| Formula | System | Functional | Remark | Log10 of the rate of crossing the barrier in s⁻¹ (from the gas at 1 Torr, per free site, 25 °C) | Log10 of the rate of crossing the barrier in s⁻¹ (from the gas at 1 Torr, per free site, 250 °C) | Log10 of the rate of crossing the barrier in s⁻¹ (from the gas at 1 Torr, per free site, 600 °C) |
|---|---|---|---|---|---|---|
| SiC (4H polytype, (000-1) surface, each top C singly H-terminated) | etch step (*Si)3CH + NF2(g) → (*Si)3C• + NHF2(g) (NF2• taking H), computational cell spanning 0.98 nm² in the surface plane | transition-state theory on RPBE//r2SCAN+rVV10 | r2SCAN+rVV10 missed its lab check on barriers; on the hexagonally stacked one of this polytype's two terraces; semilocal DFT tends to lower or remove radicals' barriers; the products lie above the transition state | -13.2 | -6.4 | -2.6 |